Computed values

- hydroxylated (1̄11) surface of monoclinic ZrO₂, with 4.5 bridging OH groups per nm², tetrakis(dimethylamido)molybdenum adsorbed, surface cell area 1.33 nm²: r2SCAN+rVV10 (remark: not checked against measurements; includes a rearrangement of the surface) molecular adsorption energy (negative if bound) -1.78 eV
- alpha-quartz silicon(IV) oxide (space group P3₂21, no. 154), Ag_Si, charge -2, spin 1/2, about C2 symmetry, nucleus: O with 2 Si at 1.62 to 1.65 Å, 4.43 Å from the atom with the most spin, mean of 2 alike: r2SCAN on HSE06 geometries quadrupole coupling eQVzz/h of ¹⁷O -4.56 MHz, net spin on the atom (in its Voronoi cell) 0.011 electrons
- interstitial H near the interface of Al2O3 on As-terminated In0.5Ga0.5As(001), Al₂O₃/In₀.₅Ga₀.₅As(001) interface 2, lower As-terminated In₀.₅Ga₀.₅As face, 1.3 Å away on the In₀.₅Ga₀.₅As side, coordinated by 1 As (q = +1) or 1 As (q = -1): TASK (remark: one site in one model; a metastable level in HSE06; not converged with the cell's size; a charge may be bound only by the small cell; the same calculation in HSE06 missed its lab check) transition level above valence band of In0.5Ga0.5As (0/-1) 0.51 eV
- wurtzite gallium mononitride, Nᵢ-B_Ga, charge 0, spin 1/2, about Cs symmetry, nucleus: N with 1 N at 1.35 Å, 1 B at 1.50 Å and 1 Ga at 2.17 Å, part of the defect and with the most spin: HSE06 isotropic ¹⁴N hyperfine coupling a 26.9 MHz, axial ¹⁴N hyperfine coupling b (A∥ = a + 2b) 33.1 MHz, quadrupole coupling eQVzz/h of ¹⁴N -4.53 MHz, field-gradient asymmetry η 0.27, net spin on the atom (in its Voronoi cell) 0.616 electrons, net s spin on the atom (in its PAW sphere) 0.017 electrons
- orthorhombic nickel monosilicide (space group Pnma, no. 62), free-standing (100) slab, 0.77 nm thick,, 12-atomic-layer slab, both surfaces Si-terminated, unrelaxed spacing of 0.87 Å to the subsurface Ni layer, ordered O adlayer (5.4 atoms/nm²) on the top surface, T = 300 K, transport along [001]: r2SCAN (remark: not checked against measurements) ballistic conductance per width 3.32 G₀/nm, ballistic conductance per cross-sectional area 0.335 ×10¹⁵ S/m², ratio to the bulk's ballistic conductance per area 0.666, ratio to the bulk's conductivity (at the same constant relaxation time) 0.326, ratio to the clean film's ballistic conductance (along the same crystal direction) 0.837
- gas-phase dissociation Ti(CF3)(OMe)3 → Ti(CF3)(OMe)2 + OCH3: ωB97M-V//ωB97X-D3(BJ) (remark: not checked against measurements) bond dissociation energy at 0 K 3.95 eV
- cuprite (red copper oxide), Ru_Cu, each chemical potential set to the energy per atom of the pure element: HSE06 (remark: a hybrid suits this metal reservoir poorly; not checked against measurements) formation energy with Fermi level in mid gap 1.79 eV, most stable charge with Fermi level in mid gap 0.00 e, formation energy with Fermi level at valence band top (charge +1) 1.14 eV, formation energy with Fermi level at valence band top (charge 0) 1.79 eV, formation energy with Fermi level at valence band top (charge -1) 3.48 eV
- Hf(MeCp)2Me(OMe) adsorbed on Si(100)-(2×1), with one OH and one H on each dimer, and every OH on the same side of the row, undissociated, 0.42 molecules/nm²: r2SCAN+rVV10 deformation energy of the surface 0.29 eV, deformation energy of the adsorbate 0.16 eV, interaction energy of the deformed adsorbate and surface -1.40 eV, nonlocal dispersion term of the adsorption energy -0.53 eV